gaseous triplet PtH(CH3)2(PH2) was studied in ωB97X-D3(BJ) (remark: a species has a lower, rearranged form; a species is a high-lying triplet, not what would really form), where its dipole moment μ equals 1.57 D.